Computed values

| Crystal | Case | Theory | Length of the shortest C-H bond [Å] | max. C-H bond distance [Å] | d(C–C) [Å] | d(C-N) [Å] |
|---|---|---|---|---|---|---|
| gaseous NEt⁻ | doublet, anion of: ethylnitrene | ωB97X-D3(BJ) | 1.096 | 1.122 | 1.560 | 1.401 |